compound & space group & system & functional & remark & result \\
\hline
Y2ZrZn3 & P-3m1 & - & PET-OMAD-S (machine-learned potential) & - & min. optical phonon freq. at Γ (imag. as negative) 79.51 cm⁻¹ \\
SrPb2O2Cl2 & C2/m & two-dimensional structure, 2 layers & hybrid DFT (HSE06) & - & electron affinity χ 2.95 eV \\
YSc2InN4 & Imma & (110) surface plane, 6.9 Å film & DFT (PBEsol) & - & calculated minimum direct energy gap 1.185 eV \\
AuCu2In4 & C2/m & (100) surface, 7.1 Å film & HISS & doubtful: it includes the strain energy of another functional's geometry & surface energy per unit area 0.85 J/m2 \\